DFT results

Within r2SCAN+rVV10, the (201) surface of Zn2Sn2As3P [C2] is found to have a surface energy of 0.92 J/m2. monoclinic HgZn3Sb8(001) [P2_1] was studied in r2SCAN+rVV10, where its surface energy equals 0.37 J/m2. orthorhombic NaInSb4(311) [F222] was studied in r2SCAN+rVV10 (remark: may be polar), where its surface energy equals 0.43 J/m2. Within r2SCAN, the (10-11) surface of BaCa2O3 [P-3m1] is found to have a surface energy of 0.64 J/m2. Within r2SCAN, trigonal Cs2HfF6(10-10) [P-3m1] is found to have a surface energy of 0.20 J/m2. cubic NbB12(311) [Fm-3m] was studied in r2SCAN, where its surface energy equals 2.42 J/m2. Within r2SCAN, the (211) surface of Sc3Ru4Sn [P4/mmm] is found to have a surface energy of 2.00 J/m2. Within r2SCAN, the (110) surface plane of cubic Rb2WO3(TeO3) [P2_13] (remark: perhaps lowered by a distortion) is found to have a surface energy of 0.42 J/m2. Within r2SCAN, monoclinic Ag2PtO3(20-1) [C2/m] is found to have a surface energy of 0.81 J/m2. Within r2SCAN+rVV10, the (10-17) surface of TlNbI6 [R3] is found to have a surface energy of 0.16 J/m2. Within r2SCAN, cubic Mg4GeP4(210) [P-43m] is found to have a surface energy of 0.28 J/m2. Within r2SCAN, the (110) surface of Cu2ZnSnSe4 [I-42m] is found to have a surface energy of 0.45 J/m2. tetragonal Li2MgSiO4(110) [I-4] was studied in r2SCAN, where its surface energy equals 1.60 J/m2. rhombohedral Ti3N(11-26) [R-3c] was studied in r2SCAN, where its surface energy equals 2.40 J/m2. Within r2SCAN+rVV10, rhombohedral Sb4Se5S(0001) [R-3m] is found to have a surface energy of 0.16 J/m2. hexagonal Mn2OsN(10-10) [P-6m2] (no spin) was studied in r2SCAN, where its surface energy equals 3.38 J/m2. Within r2SCAN+rVV10, orthorhombic CdZn3Se4(230) [Pmn2_1] is found to have a surface energy of 0.48 J/m2. cubic Sr12Nd4O15(100) [Im-3m] was studied in r2SCAN, where its surface energy equals 0.57 J/m2. trigonal CaOs2O6(10-11) [P-31m] was studied in r2SCAN, where its surface energy equals 1.00 J/m2. Within r2SCAN, orthorhombic La3AlTe6(110) [Cmc2_1] is found to have a surface energy of 0.38 J/m2. tetragonal RaFe2As2(001) [I4/mmm] (no spin) was studied in r2SCAN, where its surface energy equals 0.65 J/m2. Within r2SCAN+rVV10, the (201) surface of AgCu2TaTe4 [P-42m] is found to have a surface energy of 0.64 J/m2. monoclinic Nd3MoCr2B12(13-3) [C2/m] was studied in r2SCAN, where its surface energy equals 2.22 J/m2. Within r2SCAN+rVV10, the (010) surface of Zr11Sn2Te3 [F222] is found to have a surface energy of 1.53 J/m2. hexagonal AlNbO3(10-12) [P-6m2] was studied in r2SCAN (remark: may be polar), where its surface energy equals 2.23 J/m2. Within r2SCAN, cubic Li3Pt4Al(310) [Im-3m] is found to have a surface energy of 1.74 J/m2. Within r2SCAN, the (21-31) surface of LaSi2 [P6/mmm] is found to have a surface energy of 0.78 J/m2. orthorhombic Ca3AgHClF3(017) [Imm2] was studied in r2SCAN (remark: may be polar), where its surface energy equals 0.45 J/m2. orthorhombic Pd2GeAs(001) [Pmn2_1] was studied in r2SCAN, where its surface energy equals 0.77 J/m2. The (0001) surface of CaZrO3 [R-3] was studied in r2SCAN, where its surface energy equals 0.99 J/m2. Within r2SCAN, triclinic Cs2MgTiMo4O16(2-10) [P-1] is found to have a surface energy of 0.45 J/m2. The (120) surface of Li2CuVO4 [Pmn21] was studied in r2SCAN, where its surface energy equals 0.54 J/m2.